DFT results

Task: estimate the evGW0@r2SCAN result for tetragonal ordered Ba₀.₅Sr₀.₅TiSn₂O₆ (I4mm).
Answer: calculated E_gap 3.27 eV

Q: What does HSEsol give for tetragonal NbS (I4₁md)?
A: The calculated E_gap is 0.00 eV.